Computed values

- Ca2Zr3O8 (P-1): HSE calculated E<sub>gap</sub> 5.55 eV
- Hf<sub>3</sub>Se<sub>2</sub> (I4/mmm): optB86b-vdW magnetic moment per atom 0.00 μB per atom
- Ta<sub>2</sub>Mo<sub>16</sub>H<sub>3</sub>Te<sub>24</sub> (P-1): r²SCAN average volume per atom 24.8 A^3/atom
- K<sub>3</sub>TaO<sub>4</sub> (Pnma), H interstitial (H<sub>i</sub>): r2SCAN, against HSE06's band edges E<sub>C</sub> − E<sub>D</sub> 1.84 eV, E<sub>A</sub> − E<sub>V</sub> 3.90 eV, deepest defect level measured from the nearest band edge 1.84 eV, H⁺ interstitial formation energy at the top of the valence band (chemical potential from H<sub>2</sub> gas) -2.00 eV
- Yb<sub>4</sub>Mg<sub>2</sub>Sb<sub>2</sub>S<sub>3</sub>(01-13) surface (P-3m1): r2SCAN+rVV10 electron work function 2.88 eV
- MgZnTe<sub>2</sub> (P-4m2): HSE calculated E<sub>gap</sub> 2.55 eV
- Na<sub>8</sub>Au<sub>2</sub>Te<sub>5</sub>Cl<sub>30</sub> (P-1): r2SCAN+rVV10 average volume per atom 26.6 A^3/atom
- Ag<sub>8</sub>Ru<sub>8</sub>O<sub>27</sub> (P-4m2): r2SCAN+U volumetric mass density 6.73 g/cc, decomposition energy ΔE<sub>d</sub> (compound minus competing phases) 54 meV per atom, D(E<sub>F</sub>) 0.05 per eV per atom
- Pd<sub>2</sub>GaGe(011) surface (P2<sub>1</sub>/m), slab: large: RPBE RPBE-calculated hydrogen adsorption energy ΔE_H* -0.02 eV, RPBE E<sub>ad</sub>(CO) -0.49 eV, RPBE adsorption energy of H relative to that of CO 0.47 eV
- V2O5 (I4/m): r2SCAN+D4 volumetric mass density 3.11 g/cc, decomposition energy ΔE<sub>d</sub> (compound minus competing phases) 52 meV per atom [expt.: V2O5 (Pmmn): density 3.32 g/cm³ (293 K)]
- nickel gallium aluminum silicide (Ni3GaAlSi4) (Imm2), (100) surface plane, no spin: r²SCAN specific surface energy 1.53 J/m²
- HgZnGa<sub>3</sub>As<sub>3</sub>Se<sub>2</sub> (R3m): r2SCAN+rVV10 shear modulus of elasticity 34 GPa, Young's modulus 88 GPa
- Mn2TiO6 (P42/mnm): r2SCAN+U maximum on-site magnetic moment 2.53 μ_B, J<sub>s</sub> 0.00 T, energetic preference for ferromagnetism over the lowest-lying alternative ordering -14 meV per magnetic atom
- Mg8MoCd7GaSn15As32 (P1): r2SCAN+rVV10 E<sub>form</sub> -0.26 eV atom⁻¹
- zirconium silicon telluride (ZrSiTe) (P4/nmm): GGA-PBEsol E<sub>form</sub> -0.88 eV atom⁻¹
- Sc<sub>5</sub>SnB<sub>8</sub>Sb (P3m1): r2SCAN+rVV10 compression modulus 133 GPa